According to PBEsol on r2SCAN+rVV10 geometries, bulk P4mm KNbO₃ (stress-free) (remark: not checked against measurements) has a calculated energy gap of 1.55 eV.
According to r2SCAN+rVV10//rev-vdW-DF2, the reaction AlH2(Cp)* → AlH(Cp)* + H* on Al/Co-terminated CoAl(110) (remark: the same calculation in rev-vdW-DF2 missed its lab check; the slab's lower magnetic state isn't used) has an activation barrier relative to the adsorbed reactant of 0.05 eV and an ETS relative to the gas-phase reactant of -4.49 eV.
At the r2SCAN molecular dynamics level, one impact of a neutral 15 eV Ar atom on uncovered W(110) substrate (incident along the normal, on a line that passes 0.87 Å from W at the top and 0.84 Å from W 2.1 Å below the top, slab at 0 K, depths below the host's highest atom, negative above it) (remark: one trajectory, not a mean) shows a shortest projectile–atom distance in the 47.9 fs snapshot of 2.16 Å, a shortest projectile–atom distance in the 59.5 fs snapshot of 2.31 Å, a shortest projectile–atom distance in the 80 fs snapshot of 2.97 Å, a shortest projectile–atom distance in the 89.8 fs snapshot of 3.44 Å, a shortest projectile–atom distance in the 99.5 fs snapshot of 3.82 Å and a shortest projectile–atom distance in the 118.8 fs snapshot of 4.52 Å.
According to PBEsol on HSE06 geometries, the point defect Zr_Si in β-Si₃N₄ (P6₃/m) (charge -1, spin 1/2, about Cs symmetry, nucleus: Si with 4 N at 1.67 to 1.76 Å, 2.93 Å from the atom with the most spin, mean of 2 alike) has a Voronoi atomic spin population ρ of 0.077 electrons.